Calculated properties

formula & space group & case & theory & remark & result \\
\hline
Sn3SSeTe & P3m1 & on the lattice of Ge3SSeTe & DFT (PBEsol) & - & avg. NN distance r$_{NN}$ 2.781 Å; average first-shell bond length around the Sn site 2.796 Å \\
ordered Hf$_{0.5}$Zr$_{0.5}$Cl$_4$ & P2 & biaxially strained by +1.5% in the (001) plane & PBE+D3(BJ) & - & E$_{strain}$ 0.814 meV atom⁻¹; average in-plane stress (tensile positive) 0.462 GPa \\
ZrSiC2 & P3m1 & - & DFT (PBE) & - & calculated min. direct gap 1.108 eV \\
willemite-II Si3N4 & I-43d & -1% biaxial strain in the (001) plane & PW91 & - & E$_{strain}$ 2.299 meV atom⁻¹; average in-plane stress (tensile positive) -3.663 GPa \\
Ga2AlB3N6 & Amm2 & - & PBE+D3(BJ) & - & longest Al bond length in the first coordination shell 1.718 Å \\
BaSrZrTiO6 & Pmmm & - & DFT (PBEsol) & - & a 4.075 Å; b 5.713 Å; lattice constant c 5.719 Å; theoretical density 5.738 g/cm3; avg. NN distance r$_{NN}$ 2.160 Å \\
ordered Sn$_{0.5}$Ge$_{0.5}$ & F$\bar{4}$3m & biaxially strained by -3% in the (001) plane & PET-OMAD-S (machine-learned potential) & without LO-TO splitting & highest optical phonon frequency at Γ 238 cm^-1 \\
magnesium silicon arsenide (MgSiAs$_2$) & P3m1 & - & SCAN & - & mean density of states in a window of roughly ±0.2 eV centred on E$_F$ 0.136 states/eV per atom \\
ordered Zr$_{0.5}$Ti$_{0.5}$O$_2$ & P$\bar{4}$m2 & 4 GPa & DFT (PBEsol) & - & (V − V$_0$)/V$_0$ -2.118 % \\
CrMoSb$_4$ & P2 & - & PET-OMat-S (machine-learned potential) & - & bulk modulus 55 GPa \\
ordered Hg$_{0.4}$Zn$_{0.6}$Se$_{0.2}$Te$_{0.8}$ & Imm2 & biaxially strained by +1.5% in the (001) plane & DFT-LDA & doubtful: the gap is so narrow that the bands may be crossed or inverted & calculated min. direct gap 0.058 eV \\
CrB-type YGe & - & - & DFT (PBE) & - & mean density of states in a window of roughly ±0.2 eV centred on E$_F$ 0.503 states/eV per atom \\